DFT results

According to PBEsol, the solute Co on the (111) surface of Pt [Fm-3m] (unreconstructed, with the B step (close-packed, with a triangular microfacet), on the vicinal (332) surface with terraces 12.8 Å wide, one Co per 8.3 Å of step, with Co attached to the step as an adatom) has a Co site moment, m(Co) of 2.1 Bohr magnetons.

At the optB86b-vdW on r2SCAN geometries level, a Co substitutional on Sc in AlSc [#221] shows a Co site moment, m(Co) of 0 Bohr magnetons.

At the r2SCAN level, Co on Au's site at the top of the slip by 1/6[11-2] on (111) in Au (gold) [#225] shows a μ(Co) at the nearest site to the fault plane of 2.06 Bohr magnetons and a local magnetic moment on Co in the bulk-like region away from the fault of 2.06 Bohr magnetons.

At the LDA on rescaled PBEsol geometries level, the solute Co on the (100) surface of Cu (copper) [#225] (Co embedded in the topmost layer midway between steps, replacing one Cu, Co–Co spacing 7.6 Å parallel to the steps, which run along [011] between 11.4 Å terraces on non-reconstructed vicinal (9 1̄ 1)) shows a Co site moment, m(Co) of 1.4 Bohr magnetons.